DFT results

compound	case	theory	remark	O K-edge XAS peak cross-section (1st of 3 peaks) [Mb]	O K-edge absorption cross section at the 2nd of 3 peaks [Mb]	O K-edge XANES intensity at the top of peak 3 of 3 (as a cross section) [Mb]
non-crystalline In-Ga oxide of metal composition In:Ga = 3:1	O atom (neighbours Ga at 1.98 Å (which has 4 O), Ga at 2.08 Å (5 O), In at 2.24 Å (5 O), In at 2.29 Å (5 O); 2.19 Å from the defect) at an O vacancy (charge +2; the missing O was bonded to 2 In and 1 Ga; nearest metals In at 2.3 Å, Ga at 2.3 Å, In at 2.4 Å, Ga at 3.2 Å and In at 3.4 Å), 1 eV broadening, energies calibrated against the measured ZnO peak	LAK with a full core hole on r²SCAN geometries	not checked against measurements; a learned potential made the glass; includes a lasting rearrangement of the glass	1.07	0.76	0.68